First-principles data

Within DFT (r2SCAN), PbBiCu4FeS6 (space group #26) is found to have a calculated electronic band gap of 0.59 eV.
Within r2SCAN+rVV10, Ca2BeCrN4 (space group #82) is found to have a B_0 of 127 GPa.